tetragonal Zn4TeSeS2 (P-42m, tetragonal) by PBEsol+D3(BJ) → mean electron mass 0.14 electron masses